{"compound": "ScAlCS", "space_group": "#186", "method": "r2SCAN+rVV10", "magnetic moment [μB per atom]": 0.00}
{"compound": "CsKZrO3", "space_group": "#12", "method": "r2SCAN+rVV10", "ΔH_f [eV per atom]": -2.66}
{"compound": "Nb2O4BrCl", "space_group": "#31", "method": "r2SCAN", "magnetic moment [μB per atom]": 0.00}
{"compound": "InSe with a GaSe content of 20% and cadmium doping of 10^17.6 cm⁻³, for a growth temperature of 650 °C and an anion share of 0.72", "method": "VASP (PBEsol with hybrid band edges)", "remark": "in holes, at the solubility limit", "doping limit in cm⁻³ (log10)": 15.90}
{"compound": "HF + CF₃COOH (T = 160 °C, p = 10000 Pa)", "method": "Our DFT code (PBE-D3)", "remark": "the pressure is the additive's, beside 1,000 Pa of HF", "E_TS with helper on nitride [eV]": -0.64, "share of the nitride etch rate (ER) from the helper molecule": 0.99, "E(TS) on oxide with the co-reactant [eV]": 0.03, "log₁₀[ER_nitride/(nm/min)]": 1.89, "base-10 logarithm of the selectivity for nitride": 7.00}
{"compound": "LuAlO3", "space_group": "Pnma", "experiment": "density 8.34 g/cm³ (perovskite, single crystal)", "method": "r2SCAN", "density ρ [g/cm^3]": 8.37, "ΔE vs. competing phases [meV per atom]": 8, "cohesive energy per atom [eV per atom]": 6.90}
{"compound": "(01-11)-oriented ScCu2P2 surface", "space_group": "#164", "method": "BEEF-vdW, on RPBE's structures", "CH3 adsorption energy (BEEF-vdW) [eV]": 0.52}
{"compound": "(103)-oriented NdRh2Ge2 surface", "space_group": "#139", "method": "learned potential, on a structure that it relaxed and DFT didn't", "carbon adatom adsorption energy E_ad predicted by an ML potential on its own relaxed structure [eV]": 3.04, "energy of adsorption of CH3 from a machine-learning force field (MLFF) at the MLFF-relaxed geometry [eV]": 0.54, "adsorption energy difference E_ads(C) − E_ads(CH3) from MLIP relaxations [eV]": 2.50}